Simulation summary

Formula & Symmetry & Method & Remark & Incompressibility [GPa] & lab value \\
\hline
sinoite (disilicon dinitride oxide) & - & r2SCAN meta-GGA & - & 136 & - \\
GeSb2S2Te2 & R3m & optB88-vdW & - & 40 & - \\
HfSi2GeO8 & P-1 & MACE-MPA-0+D3(BJ) (machine-learned potential) & - & 253 & - \\
Co$_{2}$Cu$_{3}$ & Immm & MACE-MPA-0 (machine-learned potential) & - & 146 & - \\
Co$_{4}$Al$_{3}$Ga & Im$\bar{3}$m & r2SCAN meta-GGA & - & 200 & - \\
W2MoS6O3 & Cmmm & PET-MAD-S 1.6 (machine-learned potential) & - & 104 & - \\
TiVSi$_{4}$ & F222 & PET-MAD-S 1.6 (machine-learned potential) & - & 153 & - \\
ZrTi$_{2}$FeNi$_{2}$ & P2$_{1}$/m & MACE-MPA-0 (machine-learned potential) & doubtful & 139 & - \\
SnGeCSi$_{5}$ & Amm2 & PET-OMat-S (machine-learned potential) & - & 78 & - \\
gold & - & DFT (PBEsol) & - & 175 & bulk modulus 169 GPa (298 K) \\
Sb$_{2}$STe$_{2}$ & R3m & PET-OMAD-S+D3(BJ) (machine-learned potential) & - & 50 & - \\
TiSnSi8C10 & Pm & MACE-MPA-0+D3(BJ) (machine-learned potential) & - & 201 & - \\
Ga4AsP3 & P-43m & DFT (PBE) & - & 72 & - \\
ScGaIn$_{2}$O$_{6}$ & R3 & DFT-LDA & - & 195 & - \\
Si$_{3}$SnC$_{2}$ & P321 & DFT (PBEsol) & - & 137 & - \\
Mg$_{4}$Cd$_{2}$P$_{2}$ICl$_{5}$ & I4/mmm & PET-OMat-S (machine-learned potential) & - & 48 & - \\
zinc silicon nitride & R3m & DFT (PBE) & - & 168 & - \\
Al$_{4}$As$_{3}$P & P$\bar{4}$3m & GFN1-xTB (tight binding) & - & 68 & - \\
TaTi$_{2}$NbO$_{8}$ & Pmmm & MACE-MPA-0 (machine-learned potential) & - & 199 & - \\
Si$_{3}$C & Imm2 & DFT (PBEsol) & - & 132 & - \\
Hg2ZnTe3 & Imm2 & DFT (PBE) & - & 37 & - \\
Nb2VCN2 & I4/mmm & PET-OMat-S (machine-learned potential) & - & 262 & - \\
PtAgIrAu$_{3}$ & P4mm & PET-MAD-S 1.6 (machine-learned potential) & - & 146 & - \\
Al$_{3}$GaPAs$_{2}$Sb & Cm & GFN1-xTB (tight binding) & - & 60 & - \\